{"formula": "RuAl", "sg": "Pm-3m", "case": "interstitial B, most stable site, B next to 2 Al and 4 Ru", "xc": "r2SCAN", "closest B-Al contact [angstrom]": 1.97, "closest B-Ru contact [angstrom]": 2.05, "shortest distance from B to any Al site of the undistorted host lattice [angstrom]": 1.49}
{"formula": "Al-terminated θ-CuAl2(110)/B/Al2-terminated θ-CuAl2(110) junction with 8.2 B atoms/nm²", "case": "listed from the bottom up, close-packed rows parallel", "xc": "r2SCAN", "remark": "an idealized interface; a lower structure may exist", "smallest distance between an boron atom and any aluminum atom [angstrom]": 2.22, "smallest distance between an boron atom and any copper atom [angstrom]": 2.22}